Calculated properties

Ge_Ga near the Si3N4/GaN polar-face interfaces, Si3N4/GaN interface 1, gallium-polar (0001) orientation of the GaN, 3.2 Å into the GaN by HSE06 hybrid DFT (remark: one site in one model; shallow levels aren't counted) -> defect charge q stable over the whole GaN bandgap 1 e